Calculated properties

Calculations on V(SeO3)2 [No. 14] (at 300 kelvin) with r2SCAN+U yield a lattice thermal conductivity κL in the a direction of 5.6 W m⁻¹ K⁻¹, a b-axis lattice thermal conductivity of 3.1 W m⁻¹ K⁻¹ and a phonon thermal conductivity parallel to c of 4.4 W m⁻¹ K⁻¹.
With r2SCAN+U, we obtain for BiMn2O5 [Pbam] (at 600 K) a lattice thermal conductivity κL in the a direction of 2.3 W m⁻¹ K⁻¹, a b-axis lattice thermal conductivity of 3.1 W m⁻¹ K⁻¹ and a phonon thermal conductivity parallel to c of 3.1 W m⁻¹ K⁻¹.
With r2SCAN+rVV10, we obtain for chalcopyrite In0.5Ga0.5Sb (at 600 kelvin) a lattice thermal conductivity κL in the a direction of 6.0 W m⁻¹ K⁻¹, a b-axis lattice thermal conductivity of 6.0 W m⁻¹ K⁻¹ and a phonon thermal conductivity parallel to c of 5.5 W m⁻¹ K⁻¹.
With r2SCAN+U, we obtain for SrNi2O4 [No. 11] (at 300 kelvin) a lattice thermal conductivity κL in the a direction of 7.3 W m⁻¹ K⁻¹, a b-axis lattice thermal conductivity of 3.4 W m⁻¹ K⁻¹ and a phonon thermal conductivity parallel to c of 5.0 W m⁻¹ K⁻¹.
With r2SCAN, we obtain for AgZn2WO6 [No. 1] (at 300 kelvin) a lattice thermal conductivity κL in the a direction of 3.5 W m⁻¹ K⁻¹, a b-axis lattice thermal conductivity of 3.2 W m⁻¹ K⁻¹ and a phonon thermal conductivity parallel to c of 2.9 W m⁻¹ K⁻¹.
With r2SCAN, we obtain for Mn2TiS4 [No. 74] (at 300 kelvin) (remark: metallic, and in good metals electrons carry most of the heat; the lattice part leaves out scattering by electrons, so may be too high) a lattice thermal conductivity κL in the a direction of 3.1 W m⁻¹ K⁻¹, a b-axis lattice thermal conductivity of 2.8 W m⁻¹ K⁻¹ and a phonon thermal conductivity parallel to c of 2.8 W m⁻¹ K⁻¹.
Calculations on SrFe2(P2O7)2 [No. 2] (at 300 kelvin) with r2SCAN+U yield a lattice thermal conductivity κL in the a direction of 2.7 W m⁻¹ K⁻¹, a b-axis lattice thermal conductivity of 3.1 W m⁻¹ K⁻¹ and a phonon thermal conductivity parallel to c of 2.1 W m⁻¹ K⁻¹.
With r2SCAN, we obtain for Pb2Ge(SeO3)4 [P21/c] (at 300 K) a lattice thermal conductivity κL in the a direction of 1.6 W m⁻¹ K⁻¹, a b-axis lattice thermal conductivity of 1.2 W m⁻¹ K⁻¹ and a phonon thermal conductivity parallel to c of 1.7 W m⁻¹ K⁻¹.
With r2SCAN, we obtain for Ca3SeS2 [No. 164] (at 600 kelvin) a lattice thermal conductivity of 4.7 W m⁻¹ K⁻¹, a κL (isotopically pure) of 4.8 W m⁻¹ K⁻¹, a lattice thermal conductivity κL for 100 nm grains of 3.7 W m⁻¹ K⁻¹, a thermal diffusivity α (lattice only) of 2.8 mm²/s, an isochoric volumetric heat capacity of 1.69 MJ/(m³ K) and an anharmonic phonon line width in % of frequency (heat-capacity-weighted average) of 2.1.
With r2SCAN+U, we obtain for Zn2Al3CrO8 [No. 166] (at 300 kelvin) a lattice thermal conductivity κL in the a direction of 30 W m⁻¹ K⁻¹, a b-axis lattice thermal conductivity of 30 W m⁻¹ K⁻¹ and a phonon thermal conductivity parallel to c of 35 W m⁻¹ K⁻¹.
With r2SCAN, we obtain for α-CaAlF5 (at 300 kelvin) a lattice thermal conductivity κL in the a direction of 5.3 W m⁻¹ K⁻¹, a b-axis lattice thermal conductivity of 3.2 W m⁻¹ K⁻¹ and a phonon thermal conductivity parallel to c of 5.5 W m⁻¹ K⁻¹.
Calculations on Ba4ZrSe6 [R-3c] (at 300 K) with r2SCAN+rVV10 yield a lattice thermal conductivity κL in the a direction of 1.1 W m⁻¹ K⁻¹, a b-axis lattice thermal conductivity of 1.1 W m⁻¹ K⁻¹ and a phonon thermal conductivity parallel to c of 1.5 W m⁻¹ K⁻¹.